Simulation summary

formula & case & functional & remark & result \\
\hline
Nb-doped 2H-WSe2 (P63/mmc, 12.5% of W sites substituted, 2.0×10²¹ cm⁻³) & neutral dopants periodically arranged in the layered bulk, cell fixed to the undoped r2SCAN+rVV10 one, spin-orbit interaction omitted & r2SCAN on r2SCAN+rVV10 geometries & not checked against measurements & ΔE_VBM (doped minus undoped, host cores aligned) 0.174 eV; spectral weight retained by the valence band edge 95 %; fraction of the valence band edge state on niobium 11 %; doping-induced conduction band edge shift (aligned at the host cores) 0.088 eV; remaining spectral weight at the bottom of the conduction band 96 %; percentage contribution of niobium to the conduction band minimum (CBM) 3.1 % \\
1.5×10²¹ cm⁻³ Sb-doped Si3Ge (P-4m2 host, Si-site dopant fraction 4.17%) & ordered alloy, periodic array of neutral dopants, site beside 2 Si and 2 Ge, at the undoped r2SCAN lattice, site symmetry mm2, no spin-orbit coupling & LAK on r2SCAN geometries & not checked against measurements; another form is close in energy, and other methods may prefer it & ΔE_VBM (doped minus undoped, host cores aligned) -0.073 eV; spectral weight retained by the valence band edge 99 %; fraction of the valence band edge state on antimony 6.0 %; doping-induced conduction band edge shift (aligned at the host cores) -0.103 eV; remaining spectral weight at the bottom of the conduction band 99 %; percentage contribution of antimony to the conduction band minimum (CBM) 5.7 % \\
gallium-doped Si3Ge (P-4m2) containing 3.8×10²⁰ cm⁻³ of substitutional Ga_Ge (3.12% of that sublattice) & periodically doped ordered alloy, neutral impurities, r2SCAN cell parameters from before doping, excluding SOC & TASK on r2SCAN geometries & not checked against measurements & ΔE_VBM (doped minus undoped, host cores aligned) 0.077 eV; spectral weight retained by the valence band edge 96 %; fraction of the valence band edge state on gallium 3.1 %; doping-induced conduction band edge shift (aligned at the host cores) 0.037 eV; remaining spectral weight at the bottom of the conduction band 99 %; percentage contribution of gallium to the conduction band minimum (CBM) 0.8 % \\
tin-doped Si3Ge (P-4m2) containing 1.9×10²⁰ cm⁻³ of substitutional Sn_Ge (1.56% of that sublattice) & periodically doped ordered alloy, neutral impurities, r2SCAN cell parameters from before doping, excluding SOC & TASK on r2SCAN geometries & not checked against measurements & ΔE_VBM (doped minus undoped, host cores aligned) 0.008 eV; spectral weight retained by the valence band edge 99 %; fraction of the valence band edge state on tin 1.0 %; doping-induced conduction band edge shift (aligned at the host cores) -0.002 eV; remaining spectral weight at the bottom of the conduction band 100 %; percentage contribution of tin to the conduction band minimum (CBM) 0.7 % \\
monoclinic β-Ga2O3 (C2/m) with 4.17% of the Ga atoms replaced by Si (1.6×10²¹ cm⁻³) & uncharged dopants in a regular array, each next to 4 oxygen atoms, r2SCAN lattice as before doping, mirror-only site symmetry, SOC ignored & LAK on r2SCAN geometries & not checked against measurements & ΔE_VBM (doped minus undoped, host cores aligned) -0.043 eV; spectral weight retained by the valence band edge 94 %; fraction of the valence band edge state on silicon 0.1 %; doping-induced conduction band edge shift (aligned at the host cores) -0.059 eV; remaining spectral weight at the bottom of the conduction band 99 %; percentage contribution of silicon to the conduction band minimum (CBM) 1.1 % \\
4H-SiC (P63mc) with Al on 6.25% of the Si sites (3.0×10²¹ cm⁻³) & periodic array of neutral dopants, site beside 4 C (hexagonal), at the undoped r2SCAN lattice, site symmetry 3m, no spin-orbit coupling & TASK on r2SCAN geometries & not checked against measurements; another form is close in energy, and other methods may prefer it & ΔE_VBM (doped minus undoped, host cores aligned) 0.218 eV; spectral weight retained by the valence band edge 78 %; fraction of the valence band edge state on aluminum 5.4 %; doping-induced conduction band edge shift (aligned at the host cores) 0.140 eV; remaining spectral weight at the bottom of the conduction band 99 %; percentage contribution of aluminum to the conduction band minimum (CBM) 1.5 % \\
Si (Fd-3m) substitutionally doped with 1.5×10²¹ cm⁻³ Sb (3.12 at.%) & periodically repeated neutral dopants, lattice constants fixed at the undoped r2SCAN values, no SOC & HSE06 on r2SCAN geometries & not checked against measurements & ΔE_VBM (doped minus undoped, host cores aligned) -0.076 eV; spectral weight retained by the valence band edge 99 %; fraction of the valence band edge state on antimony 6.6 %; doping-induced conduction band edge shift (aligned at the host cores) -0.151 eV; remaining spectral weight at the bottom of the conduction band 96 %; percentage contribution of antimony to the conduction band minimum (CBM) 9.2 % \\
Tl-doped InGaZnO4 (R3m, 25% of In sites substituted, 3.1×10²¹ cm⁻³) & crystal with separate Ga and Zn layers, neutral dopants in a periodic supercell, undoped r2SCAN lattice parameters, without SOC & TASK on r2SCAN geometries & not checked against measurements & ΔE_VBM (doped minus undoped, host cores aligned) 0.006 eV; spectral weight retained by the valence band edge 99 %; fraction of the valence band edge state on thallium 0.3 %; doping-induced conduction band edge shift (aligned at the host cores) -0.421 eV; remaining spectral weight at the bottom of the conduction band 90 %; percentage contribution of thallium to the conduction band minimum (CBM) 22 % \\
Ga-substituted SiGe (F-43m, 0.926% Ga occupancy on the Ge site, 2.2×10²⁰ cm⁻³) & periodically doped ordered alloy, neutral impurities, r2SCAN cell parameters from before doping, excluding SOC & DFT (r2SCAN) & not checked against measurements & ΔE_VBM (doped minus undoped, host cores aligned) 0.039 eV; spectral weight retained by the valence band edge 98 %; fraction of the valence band edge state on gallium 1.4 %; doping-induced conduction band edge shift (aligned at the host cores) 0.017 eV; remaining spectral weight at the bottom of the conduction band 99 %; percentage contribution of gallium to the conduction band minimum (CBM) 0.3 % \\
heavily zirconium-doped In2O3 (Ia-3) with 6.25% indium-site substitution (1.9×10²¹ cm⁻³) & periodic neutral impurity centers of point group 2, first coordination shell of 6 O, pristine r2SCAN lattice vectors, non-SOC calculation & HSE06 on r2SCAN geometries & not checked against measurements; another form is close in energy, and other methods may prefer it & ΔE_VBM (doped minus undoped, host cores aligned) -0.106 eV; spectral weight retained by the valence band edge 90 %; fraction of the valence band edge state on zirconium 0.2 %; doping-induced conduction band edge shift (aligned at the host cores) -0.054 eV; remaining spectral weight at the bottom of the conduction band 95 %; percentage contribution of zirconium to the conduction band minimum (CBM) 1.1 % \\
1.85 at.% Sb-substituted Ge (Fd-3m, impurity density 8.1×10²⁰ cm⁻³) & neutral dopants arranged periodically, fixed undoped r2SCAN cell, without spin-orbit interaction, Ec evaluated at L & DFT (r2SCAN) & not checked against measurements & ΔE_VBM (doped minus undoped, host cores aligned) -0.060 eV; spectral weight retained by the valence band edge 99 %; fraction of the valence band edge state on antimony 2.7 %; doping-induced conduction band edge shift (aligned at the host cores) -0.061 eV; remaining spectral weight at the bottom of the conduction band 99 %; percentage contribution of antimony to the conduction band minimum (CBM) 3.3 % \\
O-site-doped ZnO (P63mc, [Br]/([Br]+[O]) = 6.25%, N_Br = 2.6×10²¹ cm⁻³) & periodically repeated neutral dopants, lattice constants fixed at the undoped r2SCAN values, no SOC & TASK on r2SCAN geometries & not checked against measurements & ΔE_VBM (doped minus undoped, host cores aligned) 0.012 eV; spectral weight retained by the valence band edge 82 %; fraction of the valence band edge state on bromine 0.7 %; doping-induced conduction band edge shift (aligned at the host cores) -0.146 eV; remaining spectral weight at the bottom of the conduction band 90 %; percentage contribution of bromine to the conduction band minimum (CBM) 1.5 % \\